| Formula | Space group | System | Method | Minimum distance between the two phosphorus atoms [Å] |
|---|---|---|---|---|
| Si₇P | R3̄m, No. 166 | close pair | r²SCAN | 2.837 |
| Si₅PC₂ | Cm, No. 8 | far pair | GGA-PBE | 3.662 |